Calculated properties

We ran HSE06+D3 on Ga$_{7}$AlTeSe$_{7}$ (P3m1) (uniaxial strain ε = -1% along [1$\bar{1}$00]) and found that its volume is 25.7 Å³/atom. When Ir$_{8}$Ni (I4/mmm) is calculated with SevenNet-l3i5 (machine-learned potential), the volume is 14.3 Å³/atom.